{"formula": "Ge7Si25", "sg": "P1", "case": "Si vacancy, site 1a at 0.87 0.88 0.13, in the growth that favours it most", "xc": "r2SCAN with HSE06 band edges", "remark": "further charges may be stable", "formation energy with Fermi level in mid gap [eV]": 3.35}